- Fe$_2$(CO)$_6$(S$_2$) crystal, P$\bar{1}$ molecular crystal with 2 formula units in the primitive unit cell: rev-vdW-DF2 (remark: this method missed its lab check on differences between like compounds; probably too high, as the crystal has no thermal expansion or disorder) molar sublimation entropy Δ_subS_m(298 K, 1 bar) 214 J/(mol K)
- the gas-phase ligand exchange InCl3 + AlH3 → InHCl2 + AlH2Cl: PBE0-D3(BJ)//ωB97X-D3(BJ) (remark: not checked against measurements) 298 K reaction enthalpy -75.6 kJ mol⁻¹